Calculated properties

At the PBE+D3(BJ) level, trigonal ordered WS1.25Se0.75 in P3m1 (-1.5% biaxial strain in the (0001) plane, other dimensions held) shows an average nearest-neighbour interatomic distance of 2.441 Å, a shortest Se–neighbor distance in the first coordination shell of 2.512 Å and a longest center-to-vertex distance in the Se coordination polyhedron of 2.519 Å.